DFT results

HSE06 on r2SCAN+rVV10 geometries run on polar orthorhombic (Pca21) Hf0.5Zr0.5O2 with Ga on 12.5% of the cation sites and compensating vacancies on 3.12% of the O sites, stress-free, one quasi-random Hf14Zr14Ga4O62 cell, lowest unconstrained path found for polarization reversal in 32 formula units finished: calculated band gap (at the transition state) = 5.13 eV
a mean-field microkinetic model on r2SCAN+rVV10//rev-vdW-DF2 (worse than guessing on published processes) run on thermal ALD of ruthenium on Ru(0001) with [RuCl2(CO)3]2 as the precursor, followed by O2 and then H2, doses: 10 Pa for 2 s then 100 Pa for 10 s then 100 Pa for 10 s, with 5 s purges (remark: this model missed its lab check; the model has no sink for the precursor's carbon, so any that stays limits growth; self-limited growth) finished: net Ru atom uptake per ALD cycle at 200 °C = 1.3 atoms/nm², net Ru atom uptake per ALD cycle at 300 °C = 3.2 atoms/nm²
PBEsol ΔSCF on r2SCAN+rVV10 geometries run on OH-terminated amorphous Al2O3 (7.2 OH nm⁻²), C atom (in C3H7Cl2Si; bonded to 2 H and 2 C) of reacted Si(nPr)Cl3 (split into C3H7Cl2Si (on O) and Cl (with no bond to the surface)), coverage 0.90 per nm² (remark: not checked against measurements; one small patch, and a learned potential made the glass; the surface is metastable, as it has a lower form; other products may be lower) finished: core-level C 1s binding-energy shift (relative to C bonded to 2 H and 2 C in gaseous Si(nPr)Cl3) = -0.99 eV
PW6B95-D3(BJ)//ωB97X-D3(BJ) run on gas-phase reaction HfCpCl3 + SiH3OSiOSiH3 → Hf(SiCl(OSiH3)2)CpCl2, second reactant: a molecular model of a twofold Si, which is a silylene; surface modeled: silica (remark: not checked against measurements) finished: molar reaction enthalpy Δ_rH at T = 298 K = -64.8 kJ/mol